Computed values

r2SCAN+rVV10 run on fluorinated α-Al2O3(1-102), with 8.2 terminal F and 8.2 bridging F per nm², surface F atom (bonded to 2 Al; 0.1 Å below the adsorbate-free surface's top heavy atom) beside reacted HfCl4 (split into Cl3Hf (on F) and Cl (on Al)), coverage 0.82 per nm² (remark: the surface is metastable, as it has a lower form; other products may be lower) finished: shortest bond length F-Al = 1.77 Å, longest bond length F-Al = 1.78 Å